DFT results

Calculations on GaMg (space group P4/mmm) with r2SCAN yield a mean Bader charge (Mg) of 1.52 e and a mean Bader charge (Ga) of -1.52 e.
Calculations on Cs2HgI4 (space group P2_1/m) with r2SCAN+rVV10 yield a mean Bader charge (Cs) of 0.83 e, a mean Bader charge (Hg) of 0.40 e and a mean Bader charge (I) of -0.52 e.
With r2SCAN, we obtain for CrNi2Pt8 (space group C2/m) a mean Bader charge (Cr) of 1.19 e, a mean Bader charge (Ni) of 0.51 e and a mean Bader charge (Pt) of -0.28 e.
With r2SCAN, we obtain for Ba2AuGa5 (space group Cmcm) a mean Bader charge (Ba) of 1.27 e, a mean Bader charge (Au) of -1.02 e and a mean Bader charge (Ga) of -0.30 e.
With r2SCAN+U+rVV10, we obtain for CoSn2F6·6H2O (space group P-1) a mean Bader charge (Co) of 1.48 e, a mean Bader charge (Sn) of 1.57 e, a mean Bader charge (O) of -1.27 e, a mean Bader charge (H) of 0.65 e and a mean Bader charge (F) of -0.79 e.
Calculations on IrS6V2 (space group P-1) with r2SCAN+rVV10 yield a mean Bader charge (Ir) of 0.50 e, a mean Bader charge (V) of 1.59 e and a mean Bader charge (S) of -0.61 e.
Calculations on Ca2Pt4Zn3 (space group Cmce) with r2SCAN yield a mean Bader charge (Ca) of 1.41 e, a mean Bader charge (Pt) of -1.00 e and a mean Bader charge (Zn) of 0.40 e.
Calculations on Ac5Pu2S12 (space group C2/m) with r2SCAN+rVV10 yield a mean Bader charge (Ac) of 2.12 e, a mean Bader charge (Pu) of 1.96 e and a mean Bader charge (S) of -1.21 e.
With r2SCAN+rVV10, we obtain for C4H12Cl4S2Sn (space group P21/c) a mean Bader charge (Sn) of 1.98 e, a mean Bader charge (C) of -0.16 e, a mean Bader charge (H) of 0.09 e, a mean Bader charge (S) of 0.00 e and a mean Bader charge (Cl) of -0.62 e.
Calculations on CuIrZn2 (space group P4/mmm) with r2SCAN yield a mean Bader charge (Ir) of -0.87 e, a mean Bader charge (Cu) of 0.05 e and a mean Bader charge (Zn) of 0.41 e.
With r2SCAN, we obtain for DyKMo2O8 (space group Pbcn) a mean Bader charge (K) of 0.90 e, a mean Bader charge (Dy) of 2.29 e, a mean Bader charge (Mo) of 2.75 e and a mean Bader charge (O) of -1.09 e.
Calculations on Zr4FeAg (space group P4/mcc) with r2SCAN yield a mean Bader charge (Zr) of 0.83 e, a mean Bader charge (Fe) of -2.01 e and a mean Bader charge (Ag) of -1.30 e.
With r2SCAN+U, we obtain for CuRh3O6 (space group Cmmm) a mean Bader charge (Cu) of 1.19 e, a mean Bader charge (Rh) of 1.46 e and a mean Bader charge (O) of -0.93 e.
With r2SCAN, we obtain for Co6SiY12 (space group Im-3) a mean Bader charge (Y) of 1.25 e, a mean Bader charge (Co) of -1.85 e and a mean Bader charge (Si) of -2.41 e.
Calculations on IrNi5 (space group Cm) with r2SCAN yield a mean Bader charge (Ni) of 0.09 e and a mean Bader charge (Ir) of -0.44 e.
Calculations on Ba2MgO6Rh (space group Fm-3m) with r2SCAN yield a mean Bader charge (Ba) of 1.60 e, a mean Bader charge (Mg) of 1.77 e, a mean Bader charge (Rh) of 1.96 e and a mean Bader charge (O) of -1.15 e.
Calculations on Zn4P6N12S (space group I-43m) with r2SCAN yield a mean Bader charge (Zn) of 1.20 e, a mean Bader charge (P) of 3.65 e, a mean Bader charge (N) of -2.14 e and a mean Bader charge (S) of -0.97 e.
With r2SCAN+rVV10, we obtain for Fr2PbBi2 (space group C2/m) a mean Bader charge (Fr) of 0.67 e, a mean Bader charge (Pb) of -0.02 e and a mean Bader charge (Bi) of -0.66 e.
Calculations on F6Sn2Zn (space group C2/m) with r2SCAN+rVV10 yield a mean Bader charge (Zn) of 1.50 e, a mean Bader charge (Sn) of 1.63 e and a mean Bader charge (F) of -0.79 e.
With r2SCAN, we obtain for ErAgSn (space group P-62m) a mean Bader charge (Er) of 1.54 e, a mean Bader charge (Ag) of -0.53 e and a mean Bader charge (Sn) of -1.01 e.
With r2SCAN, we obtain for AgPt2Sr2 (space group C2/c) a mean Bader charge (Sr) of 1.36 e, a mean Bader charge (Pt) of -1.15 e and a mean Bader charge (Ag) of -0.41 e.
Calculations on BaS3Ti (space group Cmc2_1) with r2SCAN yield a mean Bader charge (Ba) of 1.57 e, a mean Bader charge (Ti) of 1.82 e and a mean Bader charge (S) of -1.13 e.
With r2SCAN, we obtain for NiPt2V (space group I4/mmm) a mean Bader charge (V) of 1.37 e, a mean Bader charge (Ni) of 0.11 e and a mean Bader charge (Pt) of -0.74 e.
Calculations on CaP4U3 (space group Cmmm) with r2SCAN yield a mean Bader charge (Ca) of 1.42 e, a mean Bader charge (U) of 1.72 e and a mean Bader charge (P) of -1.65 e.